DFT results

rev-vdW-DF2 gives Si2Cl6 adsorbed on the Si-terminated Mo3Si(110) surface pre-covered by 7.4 Cl nm⁻² (in-plane cell area 1.35 nm²) a Cl-Si bond length within the adsorbate of 2.05 Å and a Si-Si bond length within the adsorbate of 2.35 Å.